Computed values

Task: estimate the hybrid DFT (HSE06) result for model 2 of the a-SiO2/a-InGaZnO4 interface with a nearby oxygen vacancy (5.7 Å from interface 1 in a-SiO2, coordinated by 2 Si) (remark: one site in one model; this method missed its lab check).
Answer: transition level above valence band of amorphous InGaZnO4 (+2/0) 1.64 eV, transition level below conduction band of amorphous InGaZnO4 (+2/0) 0.98 eV, transition level above valence band of amorphous SiO2 (+2/0) 2.80 eV and transition level below conduction band of amorphous SiO2 (+2/0) 4.67 eV

Task: estimate the hybrid DFT (HSE06) result for an O vacancy next to 2 substitutional N on 2 neighboring O sites, near the interface of amorphous Al2O3 on amorphous InGaZnO4 (d_int = 0.4 Å (in a-Al2O3, from interface #2)) (remark: one site in one model; one charge is only metastable; the defect moves or rebonds away from this site; includes a wider rearrangement of the stack; an unsure charge correction; this method missed its lab check).
Answer: transition level above valence band of amorphous InGaZnO4 (+2/+1) 2.99 eV and transition level above valence band of amorphous InGaZnO4 (+2/0) 2.83 eV